DFT results

Ni₄ZnCdO₈ in #82 was studied in r2SCAN meta-GGA (remark: doubtful: it includes the strain energy of another functional's geometry), where its ΔE_mix vs. I41/a Ni₂ZnO₄ and I41/a Ni₂CdO₄ equals 10.52 meV per atom.